Calculated properties

V–Rh pair (neutral atoms, isolated), lowest-energy electronic state found
functional: scalar-relativistic r²SCAN
energy gap between the two lowest electronic configurations found at 1 Å: 0.01 eV
energy gap between the two lowest electronic configurations found at 1.1 Å: 0.07 eV
energy gap between the two lowest electronic configurations found at 1.2 Å: 0.02 eV
energy gap between the two lowest electronic configurations found at 1.3 Å: 0.12 eV
energy gap between the two lowest electronic configurations found at 1.4 Å: 0.25 eV
energy gap between the two lowest electronic configurations found at 1.5 Å: 0.43 eV

Al–Ti pair (neutral atoms, isolated), lowest-energy electronic state found
functional: scalar-relativistic r²SCAN
energy gap between the two lowest electronic configurations found at 1.2 Å: 0.54 eV
energy gap between the two lowest electronic configurations found at 1.3 Å: 0.28 eV
energy gap between the two lowest electronic configurations found at 1.4 Å: 0.08 eV
energy gap between the two lowest electronic configurations found at 1.5 Å: 0.09 eV
energy gap between the two lowest electronic configurations found at 1.6 Å: 0.23 eV
energy gap between the two lowest electronic configurations found at 1.8 Å: 0.17 eV

an isolated pair of neutral Sb and Ba atoms, lowest electronic state found
functional: scalar-relativistic r²SCAN
energy gap between the two lowest electronic configurations found at 2.6 Å: 0.48 eV

N–Mn pair (neutral atoms, isolated), lowest-energy electronic state found
functional: scalar-relativistic r²SCAN
energy gap between the two lowest electronic configurations found at 0.125 Å: 0.40 eV
energy gap between the two lowest electronic configurations found at 0.15 Å: 0.36 eV
energy gap between the two lowest electronic configurations found at 0.2 Å: 0.05 eV
energy gap between the two lowest electronic configurations found at 0.25 Å: 0.40 eV
energy gap between the two lowest electronic configurations found at 0.3 Å: 0.46 eV
energy gap between the two lowest electronic configurations found at 0.35 Å: 0.35 eV

Ca–Xe pair (neutral atoms, isolated), lowest-energy electronic state found
functional: scalar-relativistic r²SCAN
energy gap between the two lowest electronic configurations found at 0.3 Å: 0.80 eV
energy gap between the two lowest electronic configurations found at 0.45 Å: 0.83 eV
energy gap between the two lowest electronic configurations found at 1 Å: 0.08 eV
energy gap between the two lowest electronic configurations found at 1.1 Å: 0.56 eV
energy gap between the two lowest electronic configurations found at 1.2 Å: 0.12 eV
energy gap between the two lowest electronic configurations found at 1.3 Å: 0.19 eV

Ar–As pair (neutral atoms, isolated), lowest-energy electronic state found
functional: scalar-relativistic r²SCAN
energy gap between the two lowest electronic configurations found at 0.8 Å: 0.09 eV
energy gap between the two lowest electronic configurations found at 0.9 Å: 0.95 eV
energy gap between the two lowest electronic configurations found at 2.2 Å: 0.29 eV
energy gap between the two lowest electronic configurations found at 2.4 Å: 0.46 eV
energy gap between the two lowest electronic configurations found at 2.6 Å: 0.98 eV

F–Pb pair (neutral atoms, isolated), lowest-energy electronic state found
functional: scalar-relativistic r²SCAN
energy gap between the two lowest electronic configurations found at 0.9 Å: 0.03 eV

K–Ru pair (neutral atoms, isolated), lowest-energy electronic state found
functional: scalar-relativistic r²SCAN
energy gap between the two lowest electronic configurations found at 2.4 Å: 0.13 eV
energy gap between the two lowest electronic configurations found at 2.6 Å: 0.11 eV

an isolated pair of neutral Br and Au atoms, lowest electronic state found
functional: scalar-relativistic r²SCAN
energy gap between the two lowest electronic configurations found at 0.35 Å: 0.38 eV
energy gap between the two lowest electronic configurations found at 0.4 Å: 0.66 eV
energy gap between the two lowest electronic configurations found at 0.45 Å: 0.38 eV
energy gap between the two lowest electronic configurations found at 0.6 Å: 0.31 eV
energy gap between the two lowest electronic configurations found at 0.7 Å: 0.47 eV

an isolated pair of neutral Ga and Ru atoms, lowest electronic state found
functional: scalar-relativistic r²SCAN
energy gap between the two lowest electronic configurations found at 2.2 Å: 0.09 eV

an isolated pair of neutral N and Zn atoms, lowest electronic state found
functional: scalar-relativistic r²SCAN
energy gap between the two lowest electronic configurations found at 1 Å: 0.04 eV
energy gap between the two lowest electronic configurations found at 1.1 Å: 0.41 eV
energy gap between the two lowest electronic configurations found at 1.2 Å: 0.87 eV
energy gap between the two lowest electronic configurations found at 1.4 Å: 0.85 eV
energy gap between the two lowest electronic configurations found at 1.5 Å: 0.41 eV
energy gap between the two lowest electronic configurations found at 1.6 Å: 0.04 eV

an isolated pair of neutral Cu and Mo atoms, lowest electronic state found
functional: scalar-relativistic r²SCAN
energy gap between the two lowest electronic configurations found at 0.8 Å: 0.79 eV
energy gap between the two lowest electronic configurations found at 0.9 Å: 0.97 eV
energy gap between the two lowest electronic configurations found at 1 Å: 0.98 eV
energy gap between the two lowest electronic configurations found at 1.1 Å: 0.43 eV
energy gap between the two lowest electronic configurations found at 1.2 Å: 0.42 eV
energy gap between the two lowest electronic configurations found at 1.3 Å: 0.05 eV

Kr–Nb pair (neutral atoms, isolated), lowest-energy electronic state found
functional: scalar-relativistic r²SCAN
energy gap between the two lowest electronic configurations found at 1 Å: 0.13 eV
energy gap between the two lowest electronic configurations found at 1.1 Å: 0.53 eV
energy gap between the two lowest electronic configurations found at 1.2 Å: 0.46 eV
energy gap between the two lowest electronic configurations found at 1.3 Å: 0.18 eV
energy gap between the two lowest electronic configurations found at 1.4 Å: 0.18 eV
energy gap between the two lowest electronic configurations found at 1.5 Å: 0.02 eV

In–Au pair (neutral atoms, isolated), lowest-energy electronic state found
functional: scalar-relativistic r²SCAN
energy gap between the two lowest electronic configurations found at 0.45 Å: 0.60 eV
energy gap between the two lowest electronic configurations found at 0.7 Å: 0.94 eV
energy gap between the two lowest electronic configurations found at 1.3 Å: 0.20 eV
energy gap between the two lowest electronic configurations found at 1.4 Å: 0.55 eV
energy gap between the two lowest electronic configurations found at 1.5 Å: 0.19 eV
energy gap between the two lowest electronic configurations found at 1.6 Å: 0.68 eV

Mo–Au pair (neutral atoms, isolated), lowest-energy electronic state found
functional: scalar-relativistic r²SCAN
energy gap between the two lowest electronic configurations found at 0.8 Å: 0.33 eV
energy gap between the two lowest electronic configurations found at 0.9 Å: 0.42 eV
energy gap between the two lowest electronic configurations found at 1 Å: 0.11 eV
energy gap between the two lowest electronic configurations found at 1.1 Å: 0.15 eV
energy gap between the two lowest electronic configurations found at 1.2 Å: 0.22 eV
energy gap between the two lowest electronic configurations found at 1.3 Å: 0.02 eV

Fe–Xe pair (neutral atoms, isolated), lowest-energy electronic state found
functional: scalar-relativistic r²SCAN
energy gap between the two lowest electronic configurations found at 2.2 Å: 0.06 eV
energy gap between the two lowest electronic configurations found at 2.4 Å: 0.07 eV
energy gap between the two lowest electronic configurations found at 2.6 Å: 0.09 eV
energy gap between the two lowest electronic configurations found at 2.8 Å: 0.11 eV
energy gap between the two lowest electronic configurations found at 3 Å: 0.12 eV
energy gap between the two lowest electronic configurations found at 3.25 Å: 0.12 eV